Simulation summary

| formula | symmetry | case | method | remark | result |
|---|---|---|---|---|---|
| Co3NiGeSi3 | No. 146 | - | DFT-PBEsol | - | electronic density of states near the Fermi level (within about 0.2 eV) 0.406 states/eV per atom |
| Nb2Mo2GeSi7 | No. 99 | - | PET-MAD-S 1.6 (machine-learned potential) | without LO-TO splitting | highest optical phonon frequency at Γ 413 1/cm |
| A15 Ti3Ir | No. 223 | - | DFT (r2SCAN) | - | heat of formation -0.63 eV per atom |
| AgFeC2O6 | No. 148 | under uniaxial strain of -3% in the [0001] direction, other dimensions fixed | revPBE | not the ground state | largest local magnetic moment (spin contribution) 4.040 μB |
| ordered Sc0.5In0.5N | No. 25 | - | DFT-PBEsol | - | average volume per atom 11.9 A^3/atom |
| Ba2SrTi3O9 | No. 65 | -1.2% uniaxial deformation along [100] | MACE-MPA-0 (machine-learned potential) | - | strain energy 1.607 meV per atom; uniaxial stress (tension positive) -3.371 GPa |
| Pb9Si7 | No. 8 | - | DFT (r2SCAN) | - | average volume per atom 31.1 A^3/atom |
| ScInGaN3 | No. 156 | - | DFT-PBEsol | - | average volume per atom 11.1 A^3/atom |